Formula; Symmetry; Case; Theory; Calculated smallest valence-to-conduction band gap at the same k-point [eV]
silicon tetrabromide; P2_1/c; (100)-plane biaxial strain: +0.5%; HSE06@PBE; 5.444
Ti2ZrHfO8; Pmm2; -; HSEsol; 3.758